Compound, Symmetry, Method, Result
ordered SrSe0.25S0.75, "Pm-3m, no. 221", HSE, calculated energy gap 3.36 eV
TaCu3, "P4/mmm, no. 123", r²SCAN, volume 13.2 Å³ per atom
Fr4Au4SeS3, "Imm2, no. 44", r²SCAN, enthalpy of formation -0.87 eV per atom
ordered In0.75Ga0.25Se, "Cmcm, no. 63", GGA-PBEsol, calculated energy gap 0.00 eV